DFT results

formula; symmetry; case; method; result; expt.
HfZrSe6; Pm; sheet, 2 layers; PBE+D3(BJ); work function Φ 5.19 eV; -
KHg2; Imma; (110) surface, 10.8 Å film; DFT (r2SCAN); specific surface energy 0.31 J m-2; -
tetragonal ZrCo₂Si₂; I4/mmm, No. 139; -; DFT-PBEsol; "unit-cell parameter a 3.702 Å; unit-cell edge length c 9.587 Å; volumetric mass density 6.704 g/cc; average distance from each atom to its closest neighbor 2.349 Å; shortest interatomic contact 2.220 Å"; -
romarchite (SnO); -; two-dimensional structure, 3-layer stack; revPBE+D3(BJ); conduction band minimum below the vacuum level 3.70 eV; SnO (P4/nmm): electron affinity = 3.8 eV (printed film about 4 nm thick, UPS)